DFT results

BRbS₂(101̄1) slab in No. 167, film thickness 11.2 Å by DFT-r2SCAN => surface energy per unit area 0.18 J/m^2
Ge₃Hf₃Zr₂ in No. 193, substitutional In on the Ge site (In_Ge), on 1 of 12 sublattice sites by PET-OMat-S (machine-learned potential) => substitution energy 1.72 eV
Mn₂Si₂Y(100) slab in No. 139, film thickness 3.8 Å by PBEsol+DMFT => largest persistent d-electron local moment in the paramagnet 2.863 μB, highest instantaneous on-site magnetic moment of the d electrons 3.167 μB
AgAs₂Sc(101) slab in No. 129, film thickness 10.7 Å by r2SCAN+SOC => vacuum work function 3.37 eV
CsH₂KPd in No. 107 by DFT-HSE06 => volume per atom 25.4 Å³ per atom
MnTe₄ in No. 124 by DFT-HSE06 (remark: not the ground state) => net magnetic moment μ 0.68 μB per atom
PdSbZr in No. 62 by DFT-PBEsol => density of states within about 0.4 eV of the Fermi energy 0.499 states/eV per atom
Fr5AuBr4 in Fmmm, S substituting for Br (site 2 of 2), 1 in 12 by DFT-HSE06 (remark: doubtful: two programs disagree under PBEsol) => max. atomic spin moment m_s 0.908 μB
C₃Lu₂N₆ in No. 155, substitutional P on the N site (P_N), on 1 of 24 sublattice sites by DFT-PBEsol => calculated largest eigenvalue gap in the neighborhood of the Fermi level 2.929 eV, calculated HOMO-LUMO gap 2.929 eV
MoP(110) slab in No. 109, film thickness 5.6 Å by DFT-HSE06 (remark: doubtful: it includes the strain energy of another functional's geometry) => surface energy per unit area 2.33 J/m^2
CdIn₂SeTe₃ in No. 1, neutral missing In atom (V_In) (site 1 of 2), calculated in a cell of 35 atoms by DFT-r2SCAN => mean radial displacement of the defect's first coordination shell (positive outward) -0.356 Å, maximum host-atom displacement Δr_max 1.461 Å
Se₄SnV, substitutional S on the Se site (S_Se) (next to 2 Sn and 1 V) in a sheet, 4.17% S doping by DFT-HSE06 (remark: doubtful: this k-mesh is coarse for a metal) => vacuum work function 6.10 eV
ordered Mg₀.₄Zn₀.₄Cd₀.₂O in No. 44 by DFT-PBEsol => CBM effective mass 0.22 m0
TiIr2RhAl4 in R-3m, (11-20) surface, 10.7 Å film by DFT-HSE06 (remark: not the ground state) => calculated band gap 0.00 eV
Al₆CoCu₂Ir in No. 156, neutral Co on the Al site (Co_Al) (next to 6 Al, 3 Co and 3 Cu), calculated in a cell of 40 atoms by MS0 (remark: doubtful) => density of states within about 0.4 eV of the Fermi energy 0.298 states/eV per atom, spin polarization near E_F -6.07 %, net spin magnetic moment per cell 2.955 μB, max. atomic spin moment m_s 1.870 μB
CaRhSi(100) slab in No. 129, film thickness 10.2 Å by mBEEF => vacuum work function 3.49 eV
CdGeYb in No. 157, substitutional Hg on the Cd site (Hg_Cd), on 1 of 9 sublattice sites by DFT-HSE06 (remark: doubtful) => density of states within about 0.4 eV of the Fermi energy 0.114 states/eV per atom
ordered PbS₀.₆Se₀.₄(110) slab in No. 139, film thickness 12.0 Å by vdW-DF2 => ionization energy 4.73 eV
AgCu₂Zn₄ in No. 12 by DFT-PBEsol => density of states within about 0.4 eV of the Fermi energy 0.240 states/eV per atom
Ca₂Pt₄Sn₃Zn in No. 21, substitutional Cd on the Sn site (Cd_Sn) (4-fold site), on 1 of 9 sublattice sites by DFT-PBEsol => substitution energy 0.66 eV
AlB2-type B₂Hf(112̄0) slab in No. 191, film thickness 6.3 Å by DFT-r2SCAN => density of states within about 0.2 eV of the Fermi energy 0.342 states/eV per atom
Mo6IrPt in Pm-3, neutral Mo vacancy, 32-atom cell, from the pure elements by DFT-PBEsol => formation enthalpy 2.41 eV
BaPtSn₃ in No. 107, neutral Pt on the Sn site (Pt_Sn) (9-fold site), 25-atom cell, chemical potentials of the pure elements by r2SCAN+rVV10+SOC => formation enthalpy 0.10 eV
NbV₇W₆ in No. 6 by mBEEF => calculated band gap 0.00 eV
Sc3Co2Al4 in P-6, Zn substituting for Al (8-fold site), 1 in 12 by DFT-r2SCAN => a-axis length 7.245 Å, unit cell dimension c 3.241 Å, mean distance between the dopant and its 2 nearest neighbours 2.528 Å, relative variation of the volume per atom -0.207 %
C₄NTi₄W in No. 166, neutral missing C atom (V_C) (next to 3 Ti and 3 W), 40-atom cell, chemical potentials of the pure elements by SG4 (remark: doubtful: it includes the strain energy of another functional's geometry) => formation enthalpy -0.02 eV
N₃ScW in No. 11 by optB88-vdW => CBM effective mass 0.70 m0
Rb2MgHF3 in Immm, (100) surface, 10.1 Å film by DFT-HSE06 => calculated lowest direct band-gap energy E_dir 4.655 eV
Mo₃S₄Te₄V in No. 44, neutral missing Mo atom (Va_Mo) (4-fold site), 24-atom cell, chemical potentials of the pure elements by r2SCAN+rVV10 => formation enthalpy 3.84 eV
CoNiSi(001) slab in No. 62, film thickness 14.0 Å by HISS => vacuum work function 4.76 eV
ordered Mg₀.₅Cd₀.₂₅Hg₀.₂₅Te in No. 156 by SOGGA (remark: doubtful: it includes the strain energy of another functional's geometry) => formation energy per atom -0.47 eV per atom
chalcopyrite As₂CdSn, substitutional Cu on the Cd site (Cu_Cd), on 1 of 8 sublattice sites by PET-OMAD-S+D3(BJ) (machine-learned potential) => substitution energy 0.59 eV